DFT results

## chalcopyrite MgN2Si
SevenNet-0 (machine-learned potential) results
energy relative to the Pna21 structure: 31.57 meV/atom